When an O atom (bonded to 3 Ga at 1.83 to 1.90 Å) in a-GaZnO (Ga:Zn = 5:1) (defect-free quenched configuration #6) is calculated with LAK on r2SCAN geometries (remark: such values missed their lab check; a learned potential made the glass), the ¹⁷O quadrupolar coupling constant C_Q is 6.22 MHz. When an O atom (bonded to 1 In and 2 Ga; 2.58 Å from the defect) at interstitial H (charge -1; as H on metal; nearest metals Ga at 1.7 Å, In at 1.9 Å, In at 2.9 Å, In at 3.2 Å and Ga at 3.6 Å) in a-InGaO (In:Ga = 2:1) is calculated with HSE06 on r2SCAN geometries (remark: such values missed their lab check; a learned potential made the glass; usually not the lowest form at this charge), the ¹⁷O quadrupolar coupling constant C_Q is 5.71 MHz. When an O atom (bonded to 1 In and 2 Ga; 2.81 Å from the defect) at an O vacancy holding one H (charge +1; as H on metal; the missing O was bonded to 2 In and 1 Ga; nearest metals In at 1.9 Å, In at 2.1 Å, Ga at 2.7 Å, Ga at 3.1 Å and Ga at 3.4 Å) in amorphous indium gallium zinc oxide with an atomic ratio of In:Ga:Zn = 3:2:1 is calculated with LAK on r2SCAN geometries (remark: such values missed their lab check; a learned potential made the glass), the ¹⁷O quadrupolar coupling constant C_Q is 5.50 MHz. We ran LAK on r2SCAN geometries on an O atom (bonded to 1 In, 1 Ga and 2 Zn at 1.85 to 2.30 Å) in amorphous indium gallium zinc oxide with an atomic ratio of In:Ga:Zn = 2:1:3 (defect-free quenched configuration #7) (remark: such values missed their lab check; a learned potential made the glass) and found that its ¹⁷O quadrupolar coupling constant C_Q is 1.75 MHz. When an O atom (bonded to 1 In, 2 Ga and 1 Zn; to 2 Ga and 1 Zn without the defect; 2.50 Å from the defect) at an O vacancy holding two H (charge 0; as two H on metals; the missing O was bonded to 2 Ga and 2 Zn; nearest metals Zn at 1.9 Å, Ga at 2.0 Å, Ga at 2.1 Å, Zn at 2.4 Å and Zn at 3.4 Å) in amorphous indium gallium zinc oxide with an atomic ratio of In:Ga:Zn = 1:3:2 is calculated with HSE06 on r2SCAN geometries (remark: such values missed their lab check; a learned potential made the glass), the ¹⁷O quadrupolar coupling constant C_Q is -3.18 MHz. We ran HSE06 on r2SCAN geometries on an O atom (bonded to 1 In and 3 Zn; 2.68 Å from the defect) at an O vacancy holding one H (charge -1; as H on metal; the missing O was bonded to 1 In and 3 Zn; nearest metals Zn at 1.6 Å, Zn at 1.9 Å, In at 2.1 Å, Zn at 2.5 Å and Zn at 3.1 Å) in a-InZnO (In:Zn = 1:5) (remark: such values missed their lab check; a learned potential made the glass; it may ionize in a larger cell; metals trap two of the electrons, and in HSE06 such forms are almost never as stable as charge +1) and found that its ¹⁷O quadrupolar coupling constant C_Q is 2.17 MHz. We ran HSE06 on r2SCAN geometries on an O atom (bonded to 3 Ga; 3.97 Å from the defect) at an O vacancy holding two H (charge +2; as one H on metal and a hydroxyl; the missing O was bonded to 2 Ga; nearest metals Ga at 1.8 Å, Ga at 2.0 Å, Ga at 2.7 Å, In at 3.3 Å and In at 3.5 Å) in a-InGaO (In:Ga = 1:2) (remark: such values missed their lab check; a learned potential made the glass) and found that its ¹⁷O quadrupolar coupling constant C_Q is 5.93 MHz. We ran r2SCAN meta-GGA on an O atom (of a hydroxyl; neighbours Zn at 1.98 Å (which has 4 O), In at 2.10 Å (5 O); H at 0.973 Å; 0.97 Å from the defect) at interstitial H (charge +1; as a hydroxyl; nearest metals Zn at 2.4 Å, In at 2.6 Å, In at 2.7 Å, In at 2.8 Å and In at 3.4 Å) in amorphous indium gallium zinc oxide with an atomic ratio of In:Ga:Zn = 3:1:1 (remark: such values missed their lab check; a learned potential made the glass; the sign means little, as η is near 1) and found that its ¹⁷O quadrupolar coupling constant C_Q is 5.96 MHz and its EFG tensor asymmetry is 0.98. We ran HSE06 on r2SCAN geometries on an O atom (bonded to 2 In and 1 Zn; 2.89 Å from the defect) at an O vacancy with one H 2.5 Å away (charge -1; as H on metal; the missing O was bonded to 3 In and 1 Zn; the metals nearest to the vacant site are In at 1.6 Å, In at 1.8 Å, Zn at 2.7 Å, In at 2.7 Å and In at 3.3 Å) in amorphous indium gallium zinc oxide with an atomic ratio of In:Ga:Zn = 5:1:3 (remark: such values missed their lab check; a learned potential made the glass; metals trap two of the electrons, and in HSE06 such forms are almost never as stable as charge +1) and found that its ¹⁷O quadrupolar coupling constant C_Q is 5.61 MHz. We ran LAK on r2SCAN geometries on an O atom (bonded to 1 In and 3 Zn at 1.91 to 2.36 Å) in amorphous In-Ga-Zn oxide (In:Ga:Zn = 2:1:2) (defect-free, quenched sample 7) (remark: such values missed their lab check; a learned potential made the glass) and found that its ¹⁷O quadrupolar coupling constant C_Q is -2.47 MHz. When an O atom (bonded to 2 Ga and 1 Zn; 3.13 Å from the defect) at an O vacancy with one H 2.2 Å away (charge -1; as H on metal; the missing O was bonded to 1 Ga and 3 Zn; the metals nearest to the vacant site are Zn at 1.5 Å, Zn at 1.9 Å, Zn at 2.1 Å, Ga at 2.3 Å and Ga at 3.4 Å) in a-GaZnO (Ga:Zn = 1:1) is calculated with HSE06 on r2SCAN geometries (remark: such values missed their lab check; a learned potential made the glass; the structure isn't a minimum in HSE06; metals trap two of the electrons), the ¹⁷O quadrupolar coupling constant C_Q is 5.05 MHz. When an O atom (bonded to 3 Ga and 1 Zn at 1.87 to 2.28 Å) in amorphous indium gallium zinc oxide with an atomic ratio of In:Ga:Zn = 1:2:1 (defect-free quenched configuration #7) is calculated with LAK on r2SCAN geometries (remark: such values missed their lab check; a learned potential made the glass), the ¹⁷O quadrupolar coupling constant C_Q is 3.05 MHz. We ran r2SCAN meta-GGA on an O atom (bonded to 3 In and 1 Zn; 3.67 Å from the defect) at an O vacancy holding one H (charge +1; as H on metal; the missing O was bonded to 4 In; nearest metals In at 2.0 Å, In at 2.4 Å, In at 2.4 Å, In at 2.9 Å and In at 3.4 Å) in a-InZnO (In:Zn = 5:1) (remark: such values missed their lab check; a learned potential made the glass) and found that its ¹⁷O quadrupolar coupling constant C_Q is 1.48 MHz and its EFG tensor asymmetry is 0.76. When an O atom (bonded to 3 In and 1 Zn at 1.98 to 2.18 Å) in a-InZnO (In:Zn = 1:2) (defect-free quenched configuration #3) is calculated with r2SCAN with semicore states (remark: such values missed their lab check; a learned potential made the glass), the ¹⁷O quadrupolar coupling constant C_Q is -1.84 MHz. We ran r2SCAN meta-GGA on an O atom (bonded to 2 In and 1 Ga; 3.47 Å from the defect) at interstitial H (charge +1; as a hydroxyl; nearest metals Ga at 2.4 Å, In at 2.5 Å, Ga at 2.5 Å, Ga at 2.8 Å and Ga at 3.0 Å) in amorphous In-Ga-Zn oxide (In:Ga:Zn = 2:3:1) (remark: such values missed their lab check; a learned potential made the glass; includes a lasting rearrangement of the glass) and found that its ¹⁷O quadrupolar coupling constant C_Q is 2.44 MHz and its EFG tensor asymmetry is 0.48. We ran r2SCAN with semicore states on an O atom (bonded to 1 Ga and 3 Zn at 1.84 to 2.15 Å) in a-GaZnO (Ga:Zn = 1:5) (defect-free quenched configuration #4) (remark: such values missed their lab check; a learned potential made the glass) and found that its ¹⁷O quadrupolar coupling constant C_Q is -2.73 MHz. When an O atom (bonded to 1 Ga and 3 Zn at 1.89 to 2.46 Å) in amorphous In-Ga-Zn oxide (In:Ga:Zn = 1:3:6) (defect-free, quenched sample 6) is calculated with r2SCAN with semicore states (remark: such values missed their lab check; a learned potential made the glass), the ¹⁷O quadrupolar coupling constant C_Q is -4.34 MHz. We ran HSE06 on r2SCAN geometries on an O atom (bonded to 3 In and 1 Ga; 3.38 Å from the defect) at an O vacancy with one H 2.4 Å away (charge -1; as H on metal; the missing O was bonded to 1 In and 2 Ga; the metals nearest to the vacant site are Ga at 1.3 Å, In at 1.9 Å, Ga at 2.2 Å, Ga at 3.6 Å and In at 3.6 Å) in a-InGaO (In:Ga = 1:1) (remark: such values missed their lab check; a learned potential made the glass; metals trap two of the electrons, and in HSE06 such forms are almost never as stable as charge +1) and found that its ¹⁷O quadrupolar coupling constant C_Q is 1.37 MHz. We ran r2SCAN meta-GGA on an O atom (bonded to 3 Ga; 3.69 Å from the defect) (the higher in coupling of 2 such) at interstitial H (charge +1; as a hydroxyl; nearest metals Zn at 2.3 Å, Ga at 2.4 Å, Zn at 2.5 Å, Ga at 2.7 Å and Ga at 3.2 Å) in a-GaZnO (Ga:Zn = 2:1) (remark: such values missed their lab check; a learned potential made the glass; includes a lasting rearrangement of the glass) and found that its ¹⁷O quadrupolar coupling constant C_Q is 5.64 MHz and its EFG tensor asymmetry is 0.38. We ran LAK on r2SCAN geometries on an O atom (bonded to 2 In and 2 Zn; 3.39 Å from the defect) at interstitial H (charge +1; as a hydroxyl; nearest metals In at 2.6 Å, In at 2.7 Å, In at 3.0 Å, In at 3.1 Å and In at 3.1 Å) in a-InZnO (In:Zn = 2:1) (remark: such values missed their lab check; a learned potential made the glass; includes a lasting rearrangement of the glass; the sign means little, as η is near 1) and found that its ¹⁷O quadrupolar coupling constant C_Q is -2.36 MHz. When an O atom (bonded to 2 In and 2 Zn; 3.15 Å from the defect) at an O vacancy (charge +2; the missing O was bonded to 4 Zn; nearest metals Zn at 2.0 Å, Zn at 2.1 Å, Zn at 2.1 Å, Zn at 2.3 Å and Ga at 3.3 Å) in amorphous indium gallium zinc oxide with an atomic ratio of In:Ga:Zn = 5:1:6 is calculated with r2SCAN meta-GGA (remark: such values missed their lab check; a learned potential made the glass), the ¹⁷O quadrupolar coupling constant C_Q is -1.77 MHz and the EFG tensor asymmetry is 0.62. We ran LAK on r2SCAN geometries on an O atom (bonded to 4 Zn at 1.90 to 2.07 Å) in a-InZnO (In:Zn = 1:3) (defect-free quenched configuration #5) (remark: such values missed their lab check; a learned potential made the glass; the sign means little, as η is near 1) and found that its ¹⁷O quadrupolar coupling constant C_Q is -1.92 MHz. When an O atom (bonded to 1 In and 2 Ga; 3.34 Å from the defect) at an O vacancy (charge +2; the missing O was bonded to 3 Ga; nearest metals Ga at 1.9 Å, Ga at 2.2 Å, Ga at 2.8 Å, Ga at 3.0 Å and Ga at 3.3 Å) in a-InGaO (In:Ga = 1:5) is calculated with HSE06 on r2SCAN geometries (remark: such values missed their lab check; a learned potential made the glass; includes a lasting rearrangement of the glass; the sign means little, as η is near 1), the ¹⁷O quadrupolar coupling constant C_Q is -3.94 MHz. When an O atom (bonded to 1 In, 2 Ga and 1 Zn; 3.27 Å from the defect) at interstitial H (charge -1; as a hydroxyl; nearest metals Zn at 2.4 Å, Ga at 2.4 Å, Ga at 2.4 Å, Ga at 2.5 Å and Ga at 2.7 Å) in amorphous indium gallium zinc oxide with an atomic ratio of In:Ga:Zn = 1:4:1 is calculated with r2SCAN meta-GGA (remark: such values missed their lab check; a learned potential made the glass; metals trap two of the electrons, and in HSE06 such forms are almost never as stable as charge +1; includes a lasting rearrangement of the glass), the ¹⁷O quadrupolar coupling constant C_Q is -1.79 MHz and the EFG tensor asymmetry is 0.84. We ran LAK on r2SCAN geometries on an O atom (bonded to 1 Ga and 3 Zn; 2.99 Å from the defect) at an O vacancy (charge 0; the missing O was bonded to 1 Ga and 3 Zn; nearest metals Zn at 1.5 Å, Ga at 1.7 Å, Zn at 2.2 Å, Zn at 2.2 Å and Zn at 3.3 Å) in a-GaZnO (Ga:Zn = 1:2) (remark: such values missed their lab check; a learned potential made the glass; the sign means little, as η is near 1) and found that its ¹⁷O quadrupolar coupling constant C_Q is 1.54 MHz. When an O atom (bonded to 4 In; 1.92 Å from the defect) at interstitial H (charge +1; as a hydroxyl; nearest metals In at 2.6 Å, In at 2.7 Å, In at 2.8 Å, In at 2.9 Å and In at 2.9 Å) in amorphous In2O3 is calculated with HSE06 on r2SCAN geometries (remark: such values missed their lab check; a learned potential made the glass), the ¹⁷O quadrupolar coupling constant C_Q is -2.31 MHz. We ran r2SCAN meta-GGA on an O atom (bonded to 3 Ga; 2.92 Å from the defect) (the lower in coupling of 2 such) at an O vacancy holding two H (charge +2; as one H on metal and a hydroxyl; the missing O was bonded to 3 Ga; nearest metals Ga at 1.8 Å, Ga at 1.9 Å, Ga at 2.3 Å, Ga at 3.0 Å and Ga at 3.7 Å) in amorphous Ga2O3 (remark: such values missed their lab check; a learned potential made the glass) and found that its ¹⁷O quadrupolar coupling constant C_Q is 5.63 MHz and its EFG tensor asymmetry is 0.24. When an O atom (bonded to 2 In and 1 Ga; 3.47 Å from the defect) at an O vacancy holding one H (charge -1; as H on metal; the missing O was bonded to 4 In; nearest metals In at 1.7 Å, In at 2.3 Å, In at 2.4 Å, In at 2.7 Å and In at 3.2 Å) in a-InGaO (In:Ga = 3:1) is calculated with HSE06 on r2SCAN geometries (remark: such values missed their lab check; a learned potential made the glass; it may ionize in a larger cell; metals trap two of the electrons, and in HSE06 such forms are almost never as stable as charge +1), the ¹⁷O quadrupolar coupling constant C_Q is 5.51 MHz.